First-principles data

- SnZrS2Se2 (space group P3m1): PBE+D3(BJ) atomic volume 22.9 A^3/atom
- AuGaRe2 (space group P4/mmm, no. 123): DFT-r2SCAN density 17.76 g/cm^3, mean NN distance 2.643 Å, cell parameter a 3.006 Å, c 6.615 Å, Au-site bond length averaged over the 14 nearest neighbours 2.934 Å